DFT results

formula, symmetry, system, theory, remark, result
Hf2Cu2Ga, #127, "Ga-site Li, substitution level 1/6", r2SCAN, -, lattice constant a 6.554 Å; lattice constant c 3.829 Å; mean distance from the doped site to its 4 nearest neighbours 2.560 Å; change in volume per atom 0.329 %
Cd2Sn2SeS2Te, #99, -, r2SCAN, -, lattice constant a 4.127 Å; lattice constant c 12.02 Å; density 5.943 g/cm³; mean distance to the nearest neighbour 2.740 Å; mean distance from Se to its 6 nearest neighbours 2.920 Å; mean distance from S to its 6 nearest neighbours 2.949 Å
pyrochlore In2Si2O7, -, "In-site Zn, substitution level 1/8", r2SCAN, -, lattice constant a 9.408 Å; mean distance from the doped site to its 2 nearest neighbours 1.920 Å; change in volume per atom -0.744 %
Ta2NbVN4, #187, "vanadium-site Mn, substitution level 1/4", r2SCAN, doubtful, lattice constant a 2.919 Å; lattice constant c 11.27 Å; mean distance from the doped site to its 6 nearest neighbours 2.210 Å; change in volume per atom 1.004 %
ScSbS, #129, -, r2SCAN, -, lattice constant a 3.993 Å; lattice constant c 8.208 Å; density 5.045 g/cm³; mean distance to the nearest neighbour 2.641 Å; mean distance from S to its 5 nearest neighbours 2.810 Å
MgPb7Se8, #12, -, r2SCAN, -, lattice constant a 28.24 Å; lattice constant b 4.305 Å; lattice constant c 7.509 Å; β of the conventional cell 94.74 °
CaCoC, P4/nmm, -, r2SCAN, -, lattice constant a 3.337 Å; lattice constant c 8.318 Å; density 3.982 g/cm³; mean distance to the nearest neighbour 2.219 Å; mean distance from C to its 4 nearest neighbours 1.949 Å
CdIn2O4, I41/amd, "Hf substituting for Cd, 1 in 4", r2SCAN, -, lattice constant a 6.549 Å; lattice constant c 9.315 Å; mean distance from the doped site to its 4 nearest neighbours 1.984 Å; change in volume per atom 1.773 %
InSe3, #1, "Se-site Bi (site 6 of 6), 2.78% Bi-doped", r2SCAN+D3(BJ), -, lattice constant a 4.089 Å; lattice constant b 7.049 Å; lattice constant c 8.998 Å; mean distance from the doped site to its 2 nearest neighbours 2.719 Å; change in volume per atom 0.988 %
InSbSe2, #166, -, r2SCAN, -, lattice constant a 4.201 Å; lattice constant c 21.44 Å
Zr3NiCu2Al3, #157, -, r2SCAN, -, lattice constant a 6.522 Å; lattice constant c 3.972 Å
Pt2AuTe3, #164, -, r2SCAN, -, lattice constant a 7.923 Å; lattice constant c 5.240 Å